| Crystal | Case | Functional | Remark | Average reaction energy from zero to this coverage [eV] |
|---|---|---|---|---|
| clean (2×2) adatom-reconstructed Si(111) surface, with rest atoms, after uptake of 11.7 F atoms/nm² | reaction F(g) → F(surface), periodic surface cell, 1.53 nm² in area | RPBE//r²SCAN+rVV10 | r2SCAN+rVV10 missed its lab check on metals; a rebuilt layer, which a real surface needn't reach | -5.18 |
| H-terminated Ge(110) (one H per top Ge) with 17.7 O per nm² adsorbed | reaction O(g) → O(surface), periodic surface cell, 1.36 nm² in area | RPBE//r²SCAN+rVV10 | r2SCAN+rVV10 missed its lab check on metals; a rebuilt layer, which a real surface needn't reach | -5.10 |
| initially bare diamond(100), with symmetric dimers (2×1), after adsorbing 4.0 Cl per nm² | reaction HCl(g) → Cl(surface) + 1/2 H2(g), 1.01 nm² cell | rev-vdW-DF2//r²SCAN+rVV10 | r2SCAN+rVV10 missed its lab check on metals; r2SCAN+rVV10's magnetism here may be an artefact | -1.27 |
| bare Ag(111) following oxygen adsorption, 4.6 × 10¹⁴ cm⁻² O added | reaction H2O(g) → O(surface) + H2(g), periodic surface cell, 0.86 nm² in area | rev-vdW-DF2//r²SCAN+rVV10 | r2SCAN+rVV10 missed its lab check; a rebuilt layer, which a real surface needn't reach | 1.93 |
| bare Rh(100) following nitrogen adsorption, 0.9 × 10¹⁴ cm⁻² N added | reaction N(g) → N(surface), periodic surface cell, 1.15 nm² in area | RPBE//r²SCAN+rVV10 | r2SCAN+rVV10 missed its lab check | -5.19 |